First-principles data

When orthorhombic MgP₂ in #33 is calculated with HSEsol, the calculated direct gap Eg^dir is 2.23 eV, the mass per unit volume is 2.10 g/cm3 and the signed distance to the hull of all other phases (positive above) is 73 meV/atom. We ran HSE06 on monoclinic AlTeI in #14 and found that its calculated direct gap Eg^dir is 3.52 eV, its calculated band gap with SOC is 3.11 eV, its mass per unit volume is 3.89 g/cm3 and its signed distance to the hull of all other phases (positive above) is -19 meV/atom.